Computed values

A (100) slab of CoIr4Ru4 (about 8 Å thick, orientation given in the ordered crystal's axes, with platinum in place of the outermost iridium) was studied in PBEsol, where its DOS within ~0.2 eV of EF equals 1.171 states/eV per atom, its spin polarisation in the vicinity of the Fermi level equals -9.60 % and its highest spin moment of any atom equals 1.282 μB.